DFT results

When Pt at the Σ3 (111)[1-10] symmetric tilt grain boundary in fcc Cu (one solute atom per 0.66 nm²) is calculated with r2SCAN (remark: only its sign was checked against measurements), the change in Griffith work of interfacial separation per solute atom (Rice-Wang, negative if embrittling), solute at the energetically preferred site on either fracture surface is -0.18 eV and the change in work of separation per unit area (solute at its most stable site on either fracture surface) is -0.04 J/m2.
We ran LC-ωPBE-D3(BJ)/SMD//B3LYP-D4 on Si-Si scission by H2O(l) (Si model cluster: SiH(SiH3)(OH)-SiH3) (3 further explicit waters, in pure water, an alternative to the lowest path found, direct path with no adduct) (remark: this method missed its lab check) and found that its Gibbs free energy barrier at 25 °C (largest rise from the reactants or any preceding minimum) is 118.4 kJ/mol.
When an O atom (bonded to 2 In, 1 Ga and 1 Zn; 3.24 Å from the defect) at an O vacancy (charge 0; the missing O was bonded to 2 In and 2 Zn; nearest metals Zn at 1.5 Å, Zn at 1.9 Å, In at 1.9 Å, In at 2.4 Å and Ga at 3.5 Å) in InGaZnO4 (amorphous, quench rate = 270 K/ps) is calculated with r2SCAN (remark: not checked against measurements; a learned potential made the glass; with the core hole its sign may differ), the initial-state chemical shift of the O 1s binding energy from its mean in the defect-free film is -0.08 eV and the initial-state O 1s core-level binding energy shift relative to the same atom in the defect-free structure is 0.03 eV.
We ran RPBE//rev-vdW-DF2 on the reaction W(OH)F4* + H* → WF4* + H2O* on Si-terminated tetragonal WSi2(112) (remark: this method puts whole depositions too far uphill) and found that its reaction energy with each species adsorbed separately is 1.01 eV.
When the reaction Co(tmeda)* → Co* + tmeda* on Co(0001) (tmeda: tetramethylethylenediamine) is calculated with rev-vdW-DF2, the Co–N distance in the transition state, breaking bond is 3.08 angstrom, the imaginary frequency of the transition state (magnitude, rigid slab) is 41 1/cm, the q_Bader(ads) at the TS is 0.03 e and the ΔE_ZPE‡ for the forward reaction is -0.07 eV.
We ran r2SCAN on (Ca, Hf)-codoped w-AlN with Ca on 8.33% and Hf on 8.33% of cation sites ((0001) film at +2% biaxial strain, one quasi-random Al40Ca4Hf4N48 cell) (remark: not checked against measurements) and found that its static relative permittivity ε_r normal to c at constant strain is 9.12 and its clamped static relative permittivity along the c axis is 11.62.
We ran HSE06 on a-HfO2/a-InGa3Zn2O8 interface with a nearby oxygen vacancy (1.4 Å into the amorphous InGa3Zn2O8 from interface 1, at a site bonded to 2 Ga + 1 Hf) (remark: one site in one model) and found that its total spin moment in charge state +1 is 1 μB, its smallest Ga-Hf spacing across the vacancy for defect charge +1 is 3.76 angstrom and its Hirshfeld spin moment of the Ga atom carrying the most spin, charge state +1 is 0.25 μB.
We ran RPBE on rescaled r2SCAN geometries on interstitial H paired with Al substituting for Ru in Ru (P6_3/mmc, no. 194) (96-site supercell, 3.28 Å apart, sharing 3 host neighbours, H beside 6 Ru) (remark: not checked against measurements) and found that its binding energy E_b (positive values indicate an attractive interaction) is 0.057 eV.
We ran HSE06 on N on O's site in amorphous In-Ga-Zn oxide (In:Ga:Zn = 2:2:1) (Fermi level at the conduction band minimum, against ½N2 and ½O2) (remark: a learned potential made the glass; not checked against measurements, and a related check on crystals missed) and found that its standard deviation of the defect formation energy across sites (q = +1) is 0.40 eV and its standard deviation of the defect formation energy across sites (q = -1) is 0.32 eV.
When antipolar orthorhombic (Pbca) ZrO2 with Gd on 3.12% of the cation sites and F on 1.56% of the anion sites (stress-free, one quasi-random Zr31GdO63F cell) is calculated with r2SCAN+rVV10, the ECN of F is 3.0 and the mean F bond length is 2.226 angstrom.
When Ni on Al's site in wurtzite AlN (P63mc) (net spin 3 μB at charge 0 and 2 μB at charge -1) is calculated with HISS (remark: this method missed its lab check), the transition level ε(−/0) measured from the VBM is 2.34 eV and the transition level ε(−/0) measured down from the CBM is 4.28 eV.
When the aqueous cleavage of the Ge-Si bond of GeF3-SiH3 (a cluster model of SiGe) by HF2⁻ (3 further explicit waters, etchant at 1 mol/L, associative path) is calculated with PBE0-D3(BJ)/SMD//B3LYP-D4 (remark: this method missed its lab check; no saddle was found, so a constrained structure stands in for it), the first transition-state free energy referenced to the reactants at infinite separation (germanium–fluorine bond formation, 25 °C) is 30.9 kJ/mol.
When one He atom on unsupported pristine monolayer WS2 in the 1H phase (in its well within the opening) is calculated with r2SCAN+rVV10, the d_⊥ from the sheet midplane is 0.00 angstrom, the Bader charge on He is -0.09 e, the nearest-neighbor distance from guest He to sheet W is 1.69 angstrom, the enlargement of the opening, measured as the mean in-plane movement of the guest's nearest neighbours away from it is 0.24 angstrom, the largest sheet-atom displacement is 0.24 angstrom and the net spin moment is 0.00 μB.
When N occupying the oxygen site in amorphous 5:1:3 In-Ga-Zn oxide (at an O site originally bonded to Zn at 1.91 Å, Zn at 1.99 Å, In at 2.25 Å, Fermi level at the conduction band minimum, against ½N2 and ½O2) is calculated with HSE06 (remark: a learned potential made the glass; not checked against measurements, and a related check on crystals missed; a single hole may be bound too weakly; one site in one model), the energy of formation for charge state 0 is 4.67 eV.
We ran HSE06 on rutile-type IrO2 (remark: not checked against measurements; this method has a lower state, which isn't used) and found that its combined area of the spin-up and spin-down Fermi surfaces is 25.2 Å⁻², its mean Fermi velocity v_F is 4.57 ×10⁵ m/s and its g(E_F), electronic density of states per atom at the Fermi level is 0.378 states/(eV atom).
When PO adsorbed on the Al-terminated RuAl(100) surface is calculated with RPBE//rev-vdW-DF2 (remark: the same calculation in rev-vdW-DF2 missed its lab check), the energy of formation from H2O(g), PH3(g) and H2(g) is -0.99 eV.
When NMe3 adsorbed on amorphous Si2N2O with 1.7 NH2, 3.4 OH and 3.4 NH per nm² (coverage 0.85 per nm², intact) is calculated with r2SCAN+rVV10 (remark: one small patch, and a learned potential made the glass; the surface is metastable, as it has a lower form), the adsorption-induced deformation energy of the surface is 0.29 eV, the distortion energy of the adsorbate, E_dist,ads is 0.01 eV, the E_int between the deformed adsorbate and surface is -0.93 eV and the non-local van der Waals contribution to the adsorption energy is -0.20 eV.
We ran transition-state theory on r2SCAN-D4//PBE0-D3(BJ) on the gas-phase reaction Al(NEt2)3 + NH3 → Al(NH2)(NEt2)2 + HNEt2 (remark: not checked against measurements; the saddle lies below the separated products; the reactants first form a complex; the barrier from the reactants' complex may be much higher) and found that its log10 of the pseudo-first-order rate coefficient (s⁻¹) at 200 °C under 100 Pa of the co-reactant is 5.8, its log10 of the pseudo-first-order rate coefficient (s⁻¹) at 300 °C under 100 Pa of the co-reactant is 5.1 and its log10 of the pseudo-first-order rate coefficient (s⁻¹) at 400 °C under 100 Pa of the co-reactant is 4.6.
When gaseous Mo(CO)4(CNMe)⁺ (doublet, cation of: tetracarbonyl(methyl isocyanide)molybdenum) is calculated with ωB97X-D3(BJ), the stockholder (Hirshfeld) charge on Mo is 0.44 e, the lowest CO ligand charge (Hirshfeld) is 0.04 e, the maximum Hirshfeld partial charge among the CO ligands is 0.10 e, the Hirshfeld charge on the methyl isocyanide ligand is 0.30 e, the Mo Hirshfeld spin population is 0.73 and the min. Hirshfeld spin pop., single carbonyl ligand is 0.00.
When the recoil ejection of SiF2 from the surface of α-quartz SiO2(0001) with 9.7 F per nm² (kick along the outward normal to the group SiF2 as a whole, which has 2 Si-O bonds to the surface and whose Si lies 1.29 Å below the highest atom, 1.44 nm² cell at 0 K, one trajectory after a recoil of 17.83 eV) is calculated with r2SCAN molecular dynamics (remark: may be off, as the trajectory didn't conserve energy well), the F_restoring on SiF2 at t = 7.5 fs is 8.28 eV/Å, the F_restoring on SiF2 at t = 16.46 fs is 9.39 eV/Å, the F_restoring on SiF2 at t = 26.15 fs is 9.30 eV/Å, the F_restoring on SiF2 at t = 42.21 fs is 6.28 eV/Å, the F_restoring on SiF2 at t = 79.44 fs is -1.04 eV/Å and the F_restoring on SiF2 at t = 157.06 fs is -1.02 eV/Å.
We ran r2SCAN on a Zn atom (with a share of the trapped electrons; neighbours O at 1.94, 1.94 and 2.37 Å; nearest metal Ga at 2.36 Å; 1.82 Å from the defect) at an O vacancy holding one H (charge -1; as H on metal; the missing O was bonded to 2 Ga and 2 Zn; nearest metals Ga at 1.3 Å, Zn at 1.8 Å, Zn at 2.0 Å, Zn at 3.1 Å and Ga at 3.6 Å) in amorphous In-Ga-Zn-O (In:Ga:Zn = 1:3:6) (remark: a learned potential made the glass; metals trap two of the electrons, and in HSE06 such forms are almost never as stable as charge +1; includes a lasting rearrangement of the glass) and found that its number of s electrons gained within the atom's sphere on introducing the defect is 0.08.
When the reaction IrI* → Ir* + I* on Si-terminated IrSi(011) (axes b < a < c) is calculated with RPBE//rev-vdW-DF2, the activation energy from the adsorbed reactant is 0.42 eV.
We ran B2GP-PLYP-D3(BJ)//ωB97X-D3(BJ) on the gas-phase dissociative ionization e⁻ + IrMeF3 → IrF3 + CH3⁺ + 2 e⁻ (remark: not checked against measurements; a ground state's spin is unsure) and found that its reaction threshold energy from thermochemistry at 0 K is 11.90 eV.
We ran B2GP-PLYP-D3(BJ)//ωB97X-D3(BJ) on the dissociative attachment process e + SiOFBr → F + SiOBr⁻ in the gas phase (remark: not checked against measurements) and found that its reaction threshold energy from thermochemistry at 0 K is 2.81 eV.